Br8CsGe2Mn (P-1) | r2SCAN+U+rVV10 shifted to the HSE06 gap | RI (long-wavelength limit): 2.25 | high-frequency dielectric constant: 5.04 | index of refraction at 589 nm: 1.92 | long-wavelength birefringence: 0.308 | Δn(589 nm): 0.238 | direct absorption onset at α = 1 μm⁻¹: 1.13 eV
BeTe2Zn (Pna2_1) | r2SCAN shifted to the HSE06 gap with spin–orbit coupling | RI (long-wavelength limit): 2.66 | high-frequency dielectric constant: 7.10 | index of refraction at 589 nm: 2.86 | long-wavelength birefringence: 0.039 | Δn(589 nm): 0.053 | direct absorption onset at α = 1 μm⁻¹: 3.18 eV
AsS2Te (P1) | r2SCAN+rVV10 shifted to the HSE06 gap | RI (long-wavelength limit): 2.84 | high-frequency dielectric constant: 8.09 | index of refraction at 589 nm: 2.64 | long-wavelength birefringence: 0.656 | Δn(589 nm): 1.110 | direct absorption onset at α = 1 μm⁻¹: 1.58 eV
HoN4PmTb2 (P2/m) | r2SCAN shifted to the HSE06 gap | RI (long-wavelength limit): 3.31 | high-frequency dielectric constant: 10.9 | index of refraction at 589 nm: 2.83 | long-wavelength birefringence: 0.013 | Δn(589 nm): 0.010 | direct absorption onset at α = 1 μm⁻¹: 0.89 eV
Fe(NH3)2C2O4 (C2/c) | r2SCAN+U+rVV10 shifted to the HSE06 gap | RI (long-wavelength limit): 1.59 | high-frequency dielectric constant: 2.52 | index of refraction at 589 nm: 1.63 | long-wavelength birefringence: 0.134 | Δn(589 nm): 0.182 | direct absorption onset at α = 1 μm⁻¹: 2.71 eV
BaNiO6Pu (P2_1/c) | r2SCAN+U shifted to the HSE06 gap | RI (long-wavelength limit): 2.25 | high-frequency dielectric constant: 5.08 | index of refraction at 589 nm: 2.48 | long-wavelength birefringence: 0.234 | Δn(589 nm): 0.352 | direct absorption onset at α = 1 μm⁻¹: 2.31 eV
barium gallate (Cmc2_1) | r2SCAN shifted to the HSE06 gap | RI (long-wavelength limit): 1.77 | high-frequency dielectric constant: 3.14 | index of refraction at 589 nm: 1.80 | long-wavelength birefringence: 0.020 | Δn(589 nm): 0.021 | constringence: 43
yttrium indium oxide (R-3c) | r2SCAN shifted to the HSE06 gap | RI (long-wavelength limit): 1.99 | high-frequency dielectric constant: 3.95 | index of refraction at 589 nm: 2.03 | long-wavelength birefringence: 0.104 | Δn(589 nm): 0.105 | constringence: 36